r2SCAN+SOC predicts that tetragonal BiKO4Ra [I4mm] has a valence-band spin splitting of 86 meV, a spin splitting of the conduction band of 6 meV and a conduction band spin splitting parameter αc of 0.21 eV Å.
r2SCAN+SOC predicts that Cu2HfTe3 [P21/m] has a valence-band spin splitting of 0.00 meV, a spin-splitting parameter α of the valence band of 0.00 eV Å, a spin splitting of the conduction band of 0.00 meV and a conduction band spin splitting parameter αc of 0.00 eV Å.
r2SCAN+SOC gives orthorhombic BaCaO6SrW [P222] a valence-band spin splitting of 0.00 meV and a spin splitting of the conduction band of 0.00 meV.
r2SCAN+SOC predicts that monoclinic Cl6Cs3In2K [C2/m] has a valence-band spin splitting of 0.00 meV, a spin-splitting parameter α of the valence band of 0.00 eV Å, a spin splitting of the conduction band of 0.00 meV and a conduction band spin splitting parameter αc of 0.00 eV Å.